At the r²SCAN ΔSCF on r²SCAN+rVV10 geometries level, a surface Zn atom (bonded to 4 O; 1.3 Å below the adsorbate-free surface's top heavy atom; Zn-O 1.93 to 2.02 Å) beside reacted SiH4 (split into SiH3 (on O) and H (on Zn)) on hydroxylated wurtzite ZnO(0001), with 5.6 bridging OH per nm² (coverage 0.92 per nm²) (remark: its lab check passed, but had no case like this; the slab has an unscreened polarization field; the slab's own field lowers the top's lines by roughly 0.2 eV against the substrate's; other products may be lower) shows a zinc 2p3/2 core-electron binding energy shift (ΔCEBE) from the same level in the substrate of 0.03 eV and a Zn 2p3/2 XPS shift due to initial-state effects, measured from the substrate's own peak of -0.16 eV.

At the HSE06-D3(BJ)//r²SCAN+rVV10 level, the reaction O-H* + O-SiHMe(OEt)* → (O)2SiHMe* + EtOH (later ligand exchange; following O-H* + SiHMe(OEt)2 → O-SiHMe(OEt)* + EtOH; the grafted Si is bonded to one O of the surface) on amorphous SiO₂ with 4.1 × 10¹⁴ OH groups/cm² (1.45 nm² cell) (remark: r2SCAN+rVV10 missed its lab check on barriers; one patch of a glass that a learned potential made; the reference surface relaxed to a lower form) shows an E_a of 1.49 eV and a reverse activation energy relative to the adsorbed products of 1.01 eV.

At the level of a mean-field microkinetic model on rev-vdW-DF2 (worse than guessing on published processes), thermal ALD of ZrSi2 on Si-terminated ZrSi2(021) (axes c < a < b) from Zr(N(CH3)2)3Cp, then SiH2Cl2 (doses: 10 Pa for 2 s then 100 Pa for 10 s, with 5 s purges) (remark: this model missed its lab check; the model has no sink for the precursor's carbon, so any that stays limits growth; some by-products' volatility is assumed; no growth of ZrSi2, with solid C favoured; that may be false, as this functional puts deposition too far uphill) shows a net growth per cycle (GPC) of Si at 300 °C of 0.00 atoms/nm² and a net growth per cycle (GPC) of Zr at 300 °C of 0.00 atoms/nm².

According to HSE06, a Si vacancy near the interface of nitrided SiO2 on Si0.75Ge0.25(110) strained to Si (8.5 Å into the Si0.75Ge0.25 from interface 1, at a site bonded to 3 Ge + 1 Si) (remark: one site in one model) has a net spin polarization N↑ − N↓ in charge state +1 of 1 Bohr magnetons, a minimum Ge–Ge distance across the vacancy (q = +1) of 3.39 Å and a highest Hirshfeld atomic spin density, on Si, q = +1 of 0.42 Bohr magnetons.

At the transition-state theory with Eckart tunneling on PBE0-D3(BJ)//ωB97X-D3(BJ) level, the gas-phase reaction Al(CH3)3 + HOSiH2OSiH2OH → Al(OSiH2OSiH2OH)(CH3)2 + CH4 (path: direct proton transfer from the second OH; second reactant: a molecular model of a pair of neighbouring silanols; surface modeled: silica) (remark: not checked against measurements; overstated, as the saddle lies below the reactants) shows a log₁₀ of the second-order rate constant (cm³ molecule⁻¹ s⁻¹) in the infinite-pressure limit at 100 °C of -10.7, a log₁₀ of the second-order rate constant (cm³ molecule⁻¹ s⁻¹) in the infinite-pressure limit at 200 °C of -11.7, a log₁₀ of the second-order rate constant (cm³ molecule⁻¹ s⁻¹) in the infinite-pressure limit at 300 °C of -12.3 and a log₁₀ of the second-order rate constant (cm³ molecule⁻¹ s⁻¹) in the infinite-pressure limit at 400 °C of -12.8.

At the PBE0-D3(BJ)/SMD//B3LYP-D4 level, Si–O bond cleavage in SiF₃-OH by H₃PO₄ with H₃O⁺ in aqueous solution (3 further explicit waters, etchant at 1 mol/L, its parts already together, associative path) (remark: this method missed its lab check) shows a Gibbs free energy barrier at 25 °C (largest rise from the reactants or any preceding minimum) of 56.2 kJ mol⁻¹ and a common logarithm of the transition-state theory (TST) rate per bond per second with 1 molar pre-associated etchant at 25 °C of 3.0.

According to HSE06 on r²SCAN geometries, an O atom (bonded to 2 In and 1 Ga; 2.67 Å from the defect) at an O vacancy with one H 2.9 Å away (charge -1; as H on metal; the missing O was bonded to 2 In, 1 Ga and 1 Zn; the metals nearest to the vacant site are Ga at 1.4 Å, In at 2.0 Å, In at 2.2 Å, Zn at 2.4 Å and Ga at 3.2 Å) in amorphous phase of In-Ga-Zn-O with 3:1:1 cation stoichiometry (remark: such values missed their lab check; a learned potential made the glass; the structure isn't a minimum in HSE06; it may ionize in a larger cell; metals trap two of the electrons, and in HSE06 such forms are almost never as stable as charge +1) has a ¹⁷O quadrupolar coupling constant C_Q of 2.83 MHz.

According to r²SCAN-D4/SMD//B3LYP-D4, the aqueous cleavage of the Si-O bond of Si(NH2)2(OH)-OSiH3 (a cluster model of silicon oxynitride) by H2F3⁻ (3 further explicit waters, etchant at 1 mol/L, associative path) (remark: this method missed its lab check) has a free energy of adduct intermediate IM3 with respect to the isolated reactants at 25 °C of -99.3 kJ mol⁻¹, a ΔG_TS4 relative to the sum of the isolated reactants (Si-O scission, T = 25 °C) of -11.2 kJ mol⁻¹ and a G_rel of the product complex (25 °C, reference: infinitely separated reactants) of -77.2 kJ mol⁻¹.

According to r²SCAN, Al:ZrO₂, monoclinic P21/c, with 12.5% of the cations replaced by Al in a cluster of neighbouring sites and compensating vacancies on 3.12% of the O sites (stress-free, Zr28Al4O62 cell) (remark: not checked against measurements) has a mean electronic dielectric constant of 4.62.

At the PBEsol on HSE06 geometries level, a Si dangling bond (backed by two Si and one O) (charge +1; 1.1 Å into the Si from the interface; nearest its centre are Si at 0.0 Å, O at 1.6 Å and Si at 2.3 Å) in a stack of HfSiO₄ on (001)-oriented Si (remark: atoms' shifts narrowly missed their lab check; one small model of the interface) shows a defect-induced O 1s core-level binding-energy shift without final-state effects, for an individual atom 3.6 Å from the defect centre of 0.19 eV, an initial-state contribution to the defect-induced Si 2p binding-energy shift ΔE_B, averaged over 2 atoms at a distance of 3.7 Å from the defect center of 0.28 eV, a defect-induced O 1s core-level binding-energy shift without final-state effects, for an individual atom 3.7 Å from the defect centre of 0.21 eV, a defect-induced Si 2p XPS binding energy shift in the initial-state approximation for the one atom of the lower-valued of 2 types located 3.8 Å from the center of the defect of 0.30 eV, a defect-induced Si 2p core-level binding energy shift (initial-state approximation, single atom at 3.8 Å from the defect centre, higher-valued of 2 groups there) of 0.36 eV and an initial-state contribution to the defect-induced Si 2p binding-energy shift ΔE_B, averaged over 2 atoms at a distance of 3.9 Å from the defect center of 0.25 eV.

At the PBEsol level, a N antisite on the B site next to substitutional O on the N site (N_B–O_N) in hexagonal BN (at the measured lattice, charge +1, Cs symmetry) shows an average distance between the defect N atom and 2 neighboring N atoms of 1.325 Å and an interatomic distance d_O–B from the defect O, averaged over 2 adjacent B atoms of 1.387 Å.

According to r²SCAN+rVV10, the reaction O-H* + Ta(NMe2)5 → O-Ta(NMe2)4* + HNMe2 (first ligand exchange) on hydroxylated bixbyite In₂O₃(111) with 3.4 bridging OH/nm² (1.78 nm² cell) has a net charge of the reacting O atom from Bader analysis of the transition state of -1.30 e, a net charge of the reacting H atom from Bader analysis of the transition state of 0.56 e, a net charge of the reacting Ta atom from Bader analysis of the transition state of 2.76 e and a net charge of the reacting N atom from Bader analysis of the transition state of -1.21 e.